Calculated properties

[a mean-field microkinetic model on rev-vdW-DF2 (worse than guessing on published processes)] Rh growth on Rh(211) by thermal ALD with (1,3-cyclohexadiene)(ethylcyclopentadienyl)rhodium followed by H2O, doses: 10 Pa for 2 s then 100 Pa for 10 s, with 5 s purges, chd: 1,3-cyclohexadiene (remark: this model missed its lab check; every site acts as a step edge in the model; the precursor already loosens a ligand as it lands; the model has no sink for the precursor's carbon, so any that stays limits growth; no growth of Rh; that may be false, as this functional puts deposition too far uphill): net Rh gain per ALD cycle at a substrate temperature of 200 °C = 0.00 atoms/nm²